{"formula": "NbCrAlC", "sg": "P6₃mc", "xc": "DFT-r2SCAN", "Nb 4d PDOS per atom integrated over occupied states": 4.1, "centre of gravity of the occupied Nb 4d states with respect to the Fermi energy [eV]": -3.00, "Cr 3d PDOS per atom integrated over occupied states": 5.0, "centre of gravity of the occupied Cr 3d states with respect to the Fermi energy [eV]": -2.48, "Al 3p PDOS per atom integrated over occupied states": 2.2, "centre of gravity of the occupied Al 3p states with respect to the Fermi energy [eV]": -3.12}
{"formula": "KBe₂GaF₈", "sg": "C2/m", "xc": "DFT-r2SCAN", "hull distance [meV atom⁻¹]": 17, "cohesive energy [eV/atom]": 4.77, "density [g/cc]": 2.92}
{"formula": "Sr₂SnSeS₃", "sg": "Ama2", "xc": "r²SCAN+rVV10", "bulk modulus B_0 [GPa]": 34}
{"formula": "HgSbP", "sg": "P3m1", "xc": "r²SCAN+rVV10", "K/G": 2.30, "speed of longitudinal sound waves [km s⁻¹]": 2.72, "speed of sound (transverse waves) [km s⁻¹]": 1.43, "average sound velocity [km s⁻¹]": 1.60, "Debye temperature θ_D [K]": 165, "minimum lattice thermal conductivity κ_min [W/m·K]": 0.37}